Computed values

Compound	Symmetry	Case	Method	Remark	Result
Co5Fe7Ni2	No. 123	Pt at the Fe position (Pt_Fe) (site 4 of 4), 7.14% Pt substitution	r²SCAN+rVV10	-	electronic density of states near the Fermi level (within about 0.4 eV) 0.571 states/eV per atom; degree of spin polarisation around EF -53.77 %; net spin magnetic moment per cell 60.77 μ_B; largest local magnetic moment (spin contribution) 3.347 μ_B
CsCl-type MgPd	-	-	EAM (force field)	-	single-crystal elastic constant C11 93.05 GPa; single-crystal elastic constant C12 102.1 GPa; single-crystal elastic constant C44 72.28 GPa
CoO6Sb2	No. 162	(10-10) facet, 9.0 Å slab	r2SCAN meta-GGA	not the ground state	E_vac − E_CBM 5.87 eV
AlBa4Zn	No. 123	neutral Zn vacancy (V_Zn), supercell of 24 atoms	r2SCAN meta-GGA	-	electronic density of states near the Fermi level (within about 0.4 eV) 0.991 states/eV per atom